Within rev-vdW-DF2, Al(N(CH3)2) adsorbed on Mo(321) is found to have a minimum adsorbate–surface Al–Mo distance of 2.62 Å, a minimum adsorbate–surface N–Mo distance of 2.29 Å, an Al–N bond distance in the adsorbate of 1.93 Å and a length of the longest C-N bond within the adsorbed species of 1.48 Å.